First-principles data

compound; space group; system; functional; average volume per atom [A^3/atom]
Ni₃InSn₂; No. 155; -; BEEF-vdW; 18.0
MgCd₃S₂Te₂; No. 38; -; r²SCAN+D4; 29.1
WMoPt₂; No. 65; -; DFT (PBEsol); 15.0
NaICl₂; No. 194; -; DFT (r2SCAN); 32.1
ScAuAg; No. 107; uniaxial [110] strain of +1%; r²SCAN+SOC; 18.4
TmBi₂S₄Br; No. 123; -; DFT (r2SCAN); 26.3
MgCdZn₃S₅; No. 160; +2% biaxial strain parallel to (0001); DFT (r2SCAN); 21.8
HfCo₂Ga; No. 225; uniaxial [111] strain of -3%; BEEF-vdW; 13.6
Ta₂TiC₃; No. 129; -; PET-OMat-S (machine-learned potential); 10.9
Zn₅S₂Se₂Te; No. 160; +1.5% biaxial strain parallel to (101̄0); SG4; 22.5
La₆N₂Se₃S; No. 5; -; DFT (r2SCAN); 24.5
TiHfCr₄; No. 216; -; MS-PBEl; 13.8